[hybrid DFT (HSE06)] Th₂NSbO [I4̄m2, no. 119], (100) surface, slab thickness = 10.0 Å (remark: doubtful: it includes the strain energy of another functional's geometry): surface energy = 1.48 J/m²